| Compound | System | Functional | Remark | Result |
|---|---|---|---|---|
| mitrofanovite Pt3Te4 | isolated Ba solute atom | r²SCAN+rVV10 | it replaces Te; with a chemical potential of -0.65 eV for the replaced atom | heat of solution ΔH_sol from the pure element -2.12 eV |
| ZnO | V migration by the interstitial mechanism, wurtzite, charge +2, unpaired electrons: 3 | DFT-r2SCAN | In r2SCAN a form with the displaced host atom further from the guest, or the host further rearranged, lies up to 0.2 eV below the lowest compact form; At the lowest form or the saddle a carrier is only weakly bound, and spreads over much of the supercell; this method missed its lab check | (0 0 1) in-plane migration barrier 1.04 eV |